First-principles data

When monoclinic Cd<sub>2</sub>Ga<sub>8</sub>Sb<sub>8</sub>TeS [Pm] is calculated with r2SCANh (remark: doubtful: it includes the strain energy of another functional's geometry), the energy of mixing from CdGa4Sb4S and CdGa4Sb4Te in the R3m structure is -0.448 meV/atom.